Calculated properties

TiGeN$_{2}$O [Cc, No. 9] by MACE-MPA-0 (machine-learned potential) → isotropic aggregate V$_{S}$ 3.068 km/s, θ$_{D}$ from elastic constants 404.4 K
Ta$_{2}$Nb$_{2}$Co$_{4}$Si$_{3}$Ge [I-42m, No. 121] by DFT (PBEsol) → isotropic aggregate V$_{S}$ 3.589 km/s, θ$_{D}$ from elastic constants 486.8 K
Sr$_{8}$RuIr$_{3}$ [Pm-3m, No. 221] by DFT (PBEsol) → isotropic aggregate V$_{S}$ 1.605 km/s, θ$_{D}$ from elastic constants 171.9 K
Sr$_{3}$Ca$_{3}$GeO$_{8}$ [C2/m, No. 12] by SevenNet-0+D3(BJ) (machine-learned potential) → isotropic aggregate V$_{S}$ 3.654 km/s, θ$_{D}$ from elastic constants 486.4 K
ZnCo$_{2}$In [P4/mmm, No. 123] by hybrid DFT (HSE06) → isotropic aggregate V$_{S}$ 3.123 km/s, θ$_{D}$ from elastic constants 438.1 K
Ca$_{7}$MgSi$_{4}$ [P-43m, No. 215] by PET-OMAD-S (machine-learned potential) → isotropic aggregate V$_{S}$ 3.432 km/s, θ$_{D}$ from elastic constants 371.0 K
In$_{3}$Ga$_{2}$P$_{2}$As$_{3}$ [C2, No. 5] by DFT (PBEsol) → isotropic aggregate V$_{S}$ 2.594 km/s, θ$_{D}$ from elastic constants 295.2 K
CuNiBi$_{2}$In$_{8}$ [I4/mmm, No. 139] by MACE-MPA-0 (machine-learned potential) → isotropic aggregate V$_{S}$ 1.373 km/s, θ$_{D}$ from elastic constants 153.2 K
In$_{2}$AlBSb$_{4}$ [Amm2, No. 38] by DFT (PBEsol) → isotropic aggregate V$_{S}$ 2.175 km/s, θ$_{D}$ from elastic constants 236.2 K
Cd$_{3}$Nb$_{2}$O$_{8}$ [C2/m, No. 12] by DFT (PBEsol) → isotropic aggregate V$_{S}$ 2.379 km/s, θ$_{D}$ from elastic constants 329.4 K
Mg$_{4}$SnZnO$_{6}$ [P-3m1, No. 164] by DFT (PBEsol) → isotropic aggregate V$_{S}$ 3.735 km/s, θ$_{D}$ from elastic constants 569.4 K
Pd3PtAg4 [C222] by PET-MAD-S 1.6 (machine-learned potential) → isotropic aggregate V$_{S}$ 1.913 km/s, θ$_{D}$ from elastic constants 253.7 K